* DyCu4In (F-43m): HSE06 computed VBM–CBM gap 0.00 eV